At the DFT-r2SCAN level, MnTi4S8 (C2/m) shows a μ_0M_s of 0.16 T and a degree of spin polarisation at the Fermi energy of -54 %.